First-principles data

C$_{32}$H$_{34}$N$_{2}$O$_{2}$Se$_{2}$ (P-1) was studied in rVV10 (remark: without LO-TO splitting), where its highest Γ-point phonon frequency equals 3134 cm^-1.
Ba$_{2}$GaO$_{6}$Ta (Fm-3m) was studied in GGA-PBEsol (remark: without LO-TO splitting), where its highest Γ-point phonon frequency equals 789 cm^-1.
Within GGA-PBEsol, CdCu$_{2}$SiTe$_{4}$ (Aem2) (remark: without LO-TO splitting) is found to have a highest Γ-point phonon frequency of 334 cm^-1.
Hf3MoCo2Ge3 (Amm2) was studied in HSE06 (remark: without LO-TO splitting), where its highest Γ-point phonon frequency equals 296 cm^-1.